| Crystal | Symmetry | System | Theory | Remark | Result |
|---|---|---|---|---|---|
| tantalum disilicide | P6222, No. 180 | rhodium interstitial migration | PBEsol on r²SCAN geometries | not checked against measurements | diffusion barrier along [100] 1.86 eV; migration barrier in all three dimensions 2.24 eV; solution energy at the highest saddle point, relative to bulk Rh 4.15 eV |
| trigonal Te | P3121 | interstitial Ar | HSE06 | a lower state may be missing; this method missed its lab check | sole stable charge state 0.00 e |
| decomposition of Si2H6* to SiH3SiH2* + H* over silicon-terminated NiSi2(111) with preadsorbed chlorine (9.5 atoms/nm²) | - | 1.15 nm² cell | rev-vdW-DF2 | this method missed its lab check on clean surfaces' barriers; the surface itself rearranges; the layer rearranges into a higher form than its reference, and a lower one may exist; it binds differently on the clean surface | ΔEa,app (covered − clean), with gas-phase reference states 1.10 eV |
| initially bare ZrN(100), after adsorbing 1.2 O per nm² | - | reaction 1/2 O2(g) → O(surface), 0.84 nm² cell | RPBE//r²SCAN+rVV10 | not checked against measurements; a rebuilt layer, which a real surface needn't reach | mean reaction energy between zero coverage and this coverage -3.22 eV |
| reaction AlCpI* → AlI* + (Cp)* on Al-terminated NiAl(100) | - | - | r²SCAN+rVV10//rev-vdW-DF2 | this method puts whole depositions too far uphill; an adsorbate's ring lies on the surface, and has nearly left its metal | reaction energy relative to isolated adsorbed species, without coadsorbate interactions -0.81 eV |
| clean Cu(111) surface | - | surface Cu atom (bonded to H and 9 Cu; level with the adsorbate-free surface's top heavy atom; one of 6 alike) beside the adsorbed product of the step SiH2* → SiH* + H* (earlier: SiH4 dissociates at its bond to H, then the fragment gives H to the face), coverage 1.14 per nm² | r²SCAN on r²SCAN+rVV10 geometries | the product may have lower forms | ground-state Bader charge of Cu 0.07 e; q_Bader(Cu) with the core hole (hole charge included) 0.56 e; spread of initial-state Cu 2p3/2 binding-energy shifts over like sites (maximum minus minimum) 0.09 eV |
| α-cristobalite SiO2(101) with 4.9 single silanols per nm² | - | band of the Si-O stretch of O bonded to Si and Sn (mixed with the Sn-O stretch of O bonded to Si and Sn; one mode per cell) at the reacting site after the step O-SiMe3* + Sn(NMe2)4 → O-Sn(NMe2)3* + SiMe3(NMe2) (earlier: SiMe3(NMe2) binds at O-H and loses NMe2 as HNMe2), 1.6 nm² cell | PBEsol | not checked against measurements; the product may have lower forms; rough, from few k-points | absolute IR intensity A per cell (E ∥ surface, both directions summed) 50 km/mol |
| zinc-blende ZnS(110) at one H2S per top Zn, of which 1/3 have split into SH and H | - | C atom (in C2H6In; bonded to 3 H and In; one of 2 alike) of the adsorbed product of the step S-H* + InMe3 → S-InMe2* + CH4, coverage 0.82 per nm² | PBEsol ΔSCF on r²SCAN+rVV10 geometries | its lab check passed, but had no case like this; the surface is metastable, as it has a lower form; the product may have lower forms | C 1s binding energy (referenced to the vacuum level of the adsorbate-free surface, calibrated to one measured line) 288.59 eV |
| amorphous In-Ga-Zn oxide (In:Ga:Zn = 1:4:1) | - | Ga atom (neighbours O at 1.84, 1.86 and 1.87 Å; nearest metal Zn at 2.92 Å; 1.92 Å from the defect) with the most spin in its sphere at an O vacancy holding one H (charge 0; as H on metal; the missing O was bonded to 1 In and 2 Ga; nearest metals Ga at 1.7 Å, Ga at 1.9 Å, In at 2.4 Å, Ga at 3.4 Å and Zn at 3.5 Å) | r2SCAN | a learned potential made the glass; it may ionize in a larger cell; this form is never the stable one in HSE06 | s-like net spin within the atom's PAW radius 0.150 electrons; p-electron spin moment of the atom within its PAW sphere 0.121 electrons; d component of the site-projected spin magnetisation (PAW sphere) 0.001 electrons |
| wurtzite aluminum nitride | - | Y_{Al}-Mg_{Al} associate, charge +1, spin 1, about C1 symmetry, nucleus: Al with 4 N at 1.86 to 1.94 Å, 4.69 Å from the atom with the most spin | HSE06 | the isotropic part lacks core polarization | isotropic component of the aluminum-27 hyperfine interaction -13.0 MHz; ²⁷Al anisotropic hyperfine constant b (A∥ = a + 2b) 0.93 MHz |
| rutile germanium dioxide | P42/mnm, No. 136 | point defect Au_{Ge}, in its lowest form at each charge | HSE06 | the supercell may bias an open shell's anisotropy; not checked against measurements | slope of the defect formation energy versus biaxial strain in the (001) plane (tensile positive) for charge state 0 -202 meV/%; strain derivative of the defect formation energy under uniaxial tension along [100], charge state 0 -55 meV/% |
| bare Rh(111) surface | - | ordered monolayer of the phosphonic acid C6H2F5O3P (R-PO(OH)2 → RPO3H* + ½ H2, R = pentafluorophenyl), 2.68 molecules per nm², 1 per cell | r²SCAN+rVV10 on rev-vdW-DF2 geometries | this kind of calculation missed its lab check; such changes were mostly too negative | work-function modification Δϕ due to the coating -0.48 eV |
| otherwise clean InN(10-10) surface | - | reaction NH2* + H* → NH* + H2(g) (elimination from an adsorbed fragment; the group's H leaves with the other site's H, and its N atom bonds to that site) at two bonded surface atoms (In-NH2 and N-H), 1.61 nm² cell | RPBE//r²SCAN+rVV10 | not checked against measurements; a higher saddle may lie on the way; the surface rearranged as it relaxed | E_act 3.90 eV; barrier for the back reaction out of an intermediate 0.70 eV |
| amorphous GeSe with one added W atom | - | charge +5, Fermi level at mid-gap, mean over cells' lowest sites | r²SCAN+rVV10 on r²SCAN geometries | not checked against measurements; a learned potential made the glass | solution energy with bulk tungsten as the reference state 3.42 eV; solution energy relative to a free tungsten atom -4.93 eV |
| Al/ML-MoS2 (single adatom) at 3% biaxial tension | - | - | rev-vdW-DF2 | the same calculation in r2SCAN+rVV10 missed its lab check on barriers | adatom migration barrier for hopping in the most favourable direction 0.247 eV |
| alpha-alumina | - | V_{Al}-Ga_{Al} associate, charge 0, spin 3/2, about C1 symmetry, nucleus: O with 4 Al at 1.86 to 2.07 Å, 4.82 Å from the atom with the most spin | DD-PBE0 on HSE06 geometries | a state with opposed spins is lower; the ground state is unsure | ¹⁷O isotropic hyperfine coupling constant -12.1 MHz; A_dip(¹⁷O) (A∥ = A_iso + 2A_dip) -7.62 MHz; ¹⁷O quadrupole coupling constant 3.32 MHz; atomic spin population (Voronoi partitioning) 0.129 electrons |
| ruthenium | P63/mmc, No. 194 | P atom adsorption on the (0001) surface, unreconstructed, with the A step (close-packed, with a square microfacet), on the vicinal (01-19) surface with terraces 10.5 Å wide on average, between A and B steps in turn, one P per 8.1 Å of step, with P at the step, bonded to 2 Ru of the step's foot, 2 Ru of the step's edge and 1 Ru of the terrace | PBEsol | not checked against measurements | E − E(most stable terrace site) -0.85 eV |
| h-boron nitride | - | N_{B}-B_{N} associate, at the measured lattice, charge -1, spin 1/2, about C1 symmetry, nucleus: B with 3 N at 1.38 to 1.45 Å, 2.49 Å from the atom with the most spin | r²SCAN on HSE06 geometries | this charge is never the stable one; in a test radical the isotropic part was over 25% off the all-electron value | isotropic ¹¹B hyperfine coupling constant 4.66 MHz; b(¹¹B) (A∥ = a + 2b) 2.55 MHz |
| first intermediate (INT1) of the TaO(OH)2-OTaO(OH)2 + HF2⁻ reaction in water (Ta–O bond cleavage, cluster model of Ta2O5) | - | 3 further explicit waters, etchant at 1 mol/L, a path on which the metal first binds the new group; at this point: with the bond whole and a new group other than water on the metal | B3LYP-D4/C-PCM | - | Ta–O distance to the leaving group 2.117 Å; angle subtended at the central atom by the added group and the leaving group 84 ° |
| SiHOCH(CH3)2(ads) → SiOCH(CH3)2(ads) + H(ads) on Ti5Si3(0001) with mixed Si/Ti termination | - | - | harmonic transition-state theory on RPBE//rev-vdW-DF2 | the program warned about an electronic state; the barrier may be too low, as DFT didn't follow the whole path | base-10 logarithm of the forward reaction rate constant in s⁻¹ at 200 °C 5.4; base-10 logarithm of the forward reaction rate constant in s⁻¹ at 300 °C 6.8; base-10 logarithm of the forward reaction rate constant in s⁻¹ at 400 °C 7.7; log10 of the reverse rate constant in s⁻¹ at 300 °C, per site at unit coverages 1.8 |
| In-Ga-Zn oxide (amorphous, 2:1:2 metal atomic ratio) | - | Ga atom (bonded to 5 O at 1.86 to 2.07 Å), defect-free, quenched sample 5 | r2SCAN | such values missed their lab check; a learned potential made the glass | ⁷¹Ga quadrupole coupling C_Q (eQV_zz/h) -9.7 MHz; asymmetry ηQ of the quadrupole coupling tensor 0.11 |
| silicon-I | - | Fe_{i}-Au_{Si} associate, charge +1, spin 1, about Cs symmetry | PBEsol on HSE06 geometries | another electronic state than HSE06's; may be spin-contaminated | N↑ − N↓ summed over all Au atoms -0.06 electrons; N↑ − N↓ summed over all Fe atoms 1.88 electrons; N↑ − N↓ summed over all Si atoms 0.18 electrons |
| antipolar orthorhombic (Pbca) ZrO2 with La on 6.25% of the cation sites and Ta on 6.25% of the cation sites | - | clamped to the polar phase's (001) plane at 0% biaxial strain, in its own lowest orientation, one quasi-random Zr28La2Ta2O64 cell | HSE06 on r²SCAN+rVV10 geometries | not checked against measurements | film energy relative to the polar orthorhombic phase (Pca2_1) film -5.2 meV per formula unit |
| hydrogenated amorphous silicon carbide (SiC:H) with 42% H (modelled as Si40C44H60) | - | one HCl molecule, at one cell's bottleneck, in a ring of 9 Si and 9 C atoms, centred 1.63 Å from the nearest atom of the undisturbed glass, closest contact H to H 1.46 Å, at the transition state | r²SCAN+rVV10 | the glass is a bond-switching model; for the intact gas, which may also react with the glass | q_Bader(molecule) -0.07 e; intramolecular bond length 1.317 Å; max. glass-atom displacement 1.24 Å; glass strain energy 1.42 eV |
| (2×1)-reconstructed Si0.5Ge0.5(100) surface with each dimer atom terminated by one hydrogen atom | - | etch step (*Ge)(*Si)(*SiH)GeF + HF(g) + H2O(g) → (*Ge)(*SiH)GeF2 + *SiH + H2O(g) (HF breaking the Ge-Si back bond, with H2O as the proton's relay), at the Ge that starts bonded to F at 1.77, Si at 2.40, Si at 2.47 and Ge at 2.44 Å, whose 2.40 Å bond breaks, 1.22 nm² cell | RPBE//r²SCAN+rVV10 | r2SCAN+rVV10 missed its lab check on barriers; one random arrangement of the alloy | Ea (from the adsorbed state) 2.03 eV; ΔETS vs. isolated reactants 1.57 eV; activation energy of the reverse reaction starting from the adsorbed products 1.29 eV |
| near-interfacial V_O in an amorphous La2O3/SiO2 bilayer, both layers amorphous | - | 0.3 Å into the amorphous SiO2 from interface 1, at a site bonded to 2 La + 1 Si, Fermi level at the VBM of amorphous La2O3, against O2 molecules | HSE06 | one site in one model; not checked against measurements | formation energy, charge state +1 3.56 eV; formation energy, charge state 0 5.73 eV |
| S-substituted AlAs (F-43m, 1.56% S occupancy on the As site, 3.4×10²⁰ cm⁻³) | - | periodic array of neutral dopants, at the undoped r2SCAN lattice, no spin-orbit coupling | r2SCAN | not checked against measurements | computed Eg (undoped host) 1.808 eV |
| SiF3-N(SiH3)2 + H2O reaction in aqueous solution (Si–N cleavage, silicon nitride cluster model) | - | 6 further explicit waters, in pure water, an alternative to the lowest path found, associative path | r²SCAN-D4/SMD//B3LYP-D4 | this method missed its lab check; ωB97M-V's Si-N barriers are far below those from measured etch rates | maximum Gibbs energy rise from the reactants or any minimum to a later transition state at 25 °C 38.8 kJ mol⁻¹ |
| hydroxyl-covered monoclinic HfO2(-111) with OH densities of 2.3 nm⁻² (terminal) and 2.3 nm⁻² (bridging) | - | surface Hf atom (bonded to 5 O, and to C of the adsorbate; 1.8 Å below the adsorbate-free surface's top heavy atom) beside intact adsorbed CH2, coverage 0.76 per nm² | r²SCAN ΔSCF on r²SCAN+rVV10 geometries | its lab check passed, but had no case like this; at best metastable, as a reacted form is lower; a bond of the surface opens; less sure for a transition metal in a compound | Hf 4f7/2 relative binding energy (substrate line set to zero) -0.27 eV; Hf 4f7/2 initial-state shift vs. the substrate line -0.33 eV; screening component of the substrate-referenced hafnium 4f7/2 binding-energy shift 0.06 eV |
| H in place of one N atom 0.8 Å below the N-terminated ε-TaN(10-11) surface | - | H sits at the side of the vacancy, whose formation is included | RPBE on rescaled rev-vdW-DF2 geometries | the same calculation in rev-vdW-DF2 missed its lab check on pure metals | substitution energy (H taken from gaseous ½ H2, N returned to gaseous NH3 minus 3/2 H2) 0.90 eV; segregation energy E_seg with respect to the same type of site at a depth of 4.8 Å (negative if this site is favoured) -1.55 eV |
| 4H-silicon carbide | - | C_{i}-Mg_{Si} associate, on the quasi-cubic site of Si, net spin 1 μB at charge -1 and 0 μB at charge -2 | r2SCAN | such energies were too low in their lab check | vertical photoionisation energy for electron release from charge state -2 0.94 eV; vertical transition energy for radiative hole capture, initial charge state -2 1.67 eV; vertical excitation energy from the VBM to the defect level, initial charge state -1 2.59 eV |
| CCHCH2O* dissociation to CH2CHC* + O* at the (111) surface of platinum | - | - | rev-vdW-DF2 | this method missed its lab check | activation barrier relative to the adsorbed reactant 1.14 eV |